Simulation summary

Compound; Functional; Remark; Energy change of the surface reaction, each species adsorbed on its own [eV]
elementary step CH₃NH* + * → CH₃N* + H* on Ru(10-11); rev-vdW-DF2; not checked against measurements; -0.81